DFT results

With revPBE, we obtain for FePt2Ni (P4/mmm) (+1.5% shear strain between [100] and [001]) a density of states within about 0.2 eV of the Fermi level of 0.785 states/eV per atom, a mean Fermi velocity of 3.678 10⁵ m/s, a spin polarisation near the Fermi level of -54.70 % and a largest spin moment on one atom of 3.258 μB. With LDA, we obtain for HfNb$_{2}$N$_{3}$ (P$\bar{3}$m1) a density of states within about 0.2 eV of the Fermi level of 0.427 states/eV per atom.